Computed values

LiBa<sub>2</sub>Fe<sub>2</sub>N<sub>3</sub> (No. 15) | r2SCAN | phonon cutoff frequency: 634 cm-1 | frequency of the highest longitudinal optical (LO) mode at the Γ point: 634 cm-1 | first moment of the normalized phonon density of states: 286 cm-1 | Debye temperature θ<sub>D</sub> from the average phonon frequency: 549 K | widest gap in the phonon density of states: 84 cm-1 | zero-point energy (ZPE): 53.2 meV/atom
delta-GeS2 (I41/acd) | r²SCAN+rVV10 | phonon cutoff frequency: 435 cm-1 | first moment of the normalized phonon density of states: 238 cm-1 | Debye temperature θ<sub>D</sub> from the average phonon frequency: 457 K | widest gap in the phonon density of states: 128 cm-1 | zero-point energy (ZPE): 44.3 meV/atom | specific heat capacity at constant volume c<sub>V</sub> (T = 298 K): 0.478 kJ/(kg K) [measured: GeS2 (amorphous): Debye temperature = 170 K (low-temperature limit)]
Rb<sub>2</sub>KNi<sub>2</sub>F<sub>7</sub> (No. 139) | r²SCAN+U | phonon cutoff frequency: 517 cm-1 | frequency of the highest longitudinal optical (LO) mode at the Γ point: 506 cm-1 | first moment of the normalized phonon density of states: 218 cm-1 | Debye temperature θ<sub>D</sub> from the average phonon frequency: 418 K | widest gap in the phonon density of states: 0 cm-1 | zero-point energy (ZPE): 40.5 meV/atom
Ca2CuO2Br2 (I4/mmm) | r²SCAN+rVV10 | phonon cutoff frequency: 663 cm-1 | frequency of the highest longitudinal optical (LO) mode at the Γ point: 662 cm-1 | first moment of the normalized phonon density of states: 224 cm-1 | Debye temperature θ<sub>D</sub> from the average phonon frequency: 430 K | widest gap in the phonon density of states: 9 cm-1 | zero-point energy (ZPE): 41.7 meV/atom
TiCoBi (No. 216) | r2SCAN | phonon cutoff frequency: 299 cm-1 | frequency of the highest longitudinal optical (LO) mode at the Γ point: 299 cm-1 | first moment of the normalized phonon density of states: 183 cm-1 | Debye temperature θ<sub>D</sub> from the average phonon frequency: 351 K | widest gap in the phonon density of states: 55 cm-1 | zero-point energy (ZPE): 34.1 meV/atom
YbAl<sub>2</sub>S<sub>4</sub> (No. 66) | r2SCAN | phonon cutoff frequency: 527 cm-1 | first moment of the normalized phonon density of states: 248 cm-1 | Debye temperature θ<sub>D</sub> from the average phonon frequency: 476 K | widest gap in the phonon density of states: 17 cm-1 | zero-point energy (ZPE): 46.1 meV/atom | specific heat capacity at constant volume c<sub>V</sub> (T = 298 K): 0.425 kJ/(kg K)
Ca<sub>8</sub>Bi<sub>3</sub>Sb<sub>3</sub> (No. 5) | r²SCAN+rVV10 | phonon cutoff frequency: 195 cm-1 | first moment of the normalized phonon density of states: 119 cm-1 | Debye temperature θ<sub>D</sub> from the average phonon frequency: 229 K | widest gap in the phonon density of states: 25 cm-1 | zero-point energy (ZPE): 22.2 meV/atom | specific heat capacity at constant volume c<sub>V</sub> (T = 298 K): 0.258 kJ/(kg K)
BS<sub>2</sub> (No. 14) | r²SCAN+rVV10 | phonon cutoff frequency: 1017 cm-1 | frequency of the highest longitudinal optical (LO) mode at the Γ point: 1017 cm-1 | first moment of the normalized phonon density of states: 406 cm-1 | Debye temperature θ<sub>D</sub> from the average phonon frequency: 779 K | widest gap in the phonon density of states: 323 cm-1 | zero-point energy (ZPE): 75.5 meV/atom
RaZnAsF (No. 129) | r2SCAN | phonon cutoff frequency: 339 cm-1 | frequency of the highest longitudinal optical (LO) mode at the Γ point: 339 cm-1 | first moment of the normalized phonon density of states: 139 cm-1 | Debye temperature θ<sub>D</sub> from the average phonon frequency: 267 K | widest gap in the phonon density of states: 8 cm-1 | zero-point energy (ZPE): 25.9 meV/atom
triclinic CaSi<sub>2</sub>O<sub>5</sub> | r2SCAN | phonon cutoff frequency: 1093 cm-1 | frequency of the highest longitudinal optical (LO) mode at the Γ point: 1085 cm-1 | first moment of the normalized phonon density of states: 502 cm-1 | Debye temperature θ<sub>D</sub> from the average phonon frequency: 964 K | widest gap in the phonon density of states: 18 cm-1 | zero-point energy (ZPE): 93.4 meV/atom
Ba<sub>2</sub>MgSbAs (No. 36) | r²SCAN+rVV10 | phonon cutoff frequency: 269 cm-1 | frequency of the highest longitudinal optical (LO) mode at the Γ point: 269 cm-1 | first moment of the normalized phonon density of states: 118 cm-1 | Debye temperature θ<sub>D</sub> from the average phonon frequency: 226 K | widest gap in the phonon density of states: 31 cm-1 | zero-point energy (ZPE): 21.9 meV/atom
CsKSiSeS2 (C2/m) | r²SCAN+rVV10 | phonon cutoff frequency: 588 cm-1 | frequency of the highest longitudinal optical (LO) mode at the Γ point: 588 cm-1 | first moment of the normalized phonon density of states: 185 cm-1 | Debye temperature θ<sub>D</sub> from the average phonon frequency: 355 K | widest gap in the phonon density of states: 89 cm-1 | zero-point energy (ZPE): 34.5 meV/atom